DFT results

| Compound | Method | Height of Mo above the clean surface's top atoms [Å] | Displacement of Mo from the lattice site [Å] | Distance from Mo to the nearest Ru [Å] | Distance from Mo to the nearest Al [Å] | Bader charge of Mo [e] | Largest displacement of a host atom [Å] |
|---|---|---|---|---|---|---|---|
| Mo in place of one Ru atom in the top plane of the Al/Ru-terminated RuAl(110) surface | rev-vdW-DF2 | -0.29 | 0.27 | 2.51 | 2.61 | -0.06 | 0.29 |